Calculations on Hdmap adsorbed on Ni/Si-terminated NiSi(111) (Hdmap: 1-dimethylamino-2-propanol) with detailed balance with unit sticking on r2SCAN+rVV10//rev-vdW-DF2 (remark: the same calculation in rev-vdW-DF2 missed its lab check on binding energies) yield a common logarithm of the desorption rate coefficient k_des in s⁻¹ at 200 °C of 2.8, a common logarithm of the desorption rate coefficient k_des in s⁻¹ at 300 °C of 5.4 and a common logarithm of the desorption rate coefficient k_des in s⁻¹ at 400 °C of 7.2. With RPBE//rev-vdW-DF2, we obtain for the reaction Ru(acac)2(CO)2(g) + 3/2 SiH3Cl(g) → RuSi(s) + 4/5 CH2CCCCH2(g) + 1/2 SiHCl3(g) + 2 CH3CHO(g) + 4 CO(g) + 17/5 H2(g) (acac: acetylacetonate) (remark: this method missed its lab check, putting depositions too far uphill) an E_elec(products) − E_elec(reactants) of 6.09 eV, a Gibbs reaction energy at 200 °C, all gases at 1 bar each of -0.66 eV, a Gibbs reaction energy at 300 °C, all gases at 1 bar each of -1.87 eV and a Gibbs reaction energy at 400 °C, all gases at 1 bar each of -3.09 eV. With ωB97M-V without VV10//ωB97X-D3(BJ), we obtain for gaseous Ir(CO)(PF3) (name: carbonyl(trifluorophosphine)iridium) (remark: not checked against measurements) a static isotropic electronic polarizability α_iso of 12.6 Å^3. Calculations on a surface Ru atom (bonded to 6 Al and 4 Ru, and to Cl of the adsorbate; 0.1 Å above the adsorbate-free surface's top heavy atom; one of 2 alike) beside intact adsorbed SiMeCl3 on bare RuAl(110) (coverage 1.00 per nm²) with RPBE ΔSCF on r2SCAN+rVV10 geometries (remark: its lab check passed, but had no case like this; its calibration, in a metal, may not carry over; at best metastable, as a reacted form is lower) yield a binding energy of the Ru 3d5/2 photoemission line (zero at the Fermi level, calibrated using one measured line) of 278.69 eV.